{"compound": "interface of Al0.75In0.25N with In0.125Al0.375Ga0.5N grown on GaN(0001)", "method": "HSE06 with spin–orbit coupling", "theoretical first layer's gap [eV]": 3.569}
{"compound": "interface of GaN with In0.125Al0.6875Ga0.1875N grown on GaN(0001)", "method": "HSE06 with spin–orbit coupling", "theoretical first layer's gap [eV]": 3.223}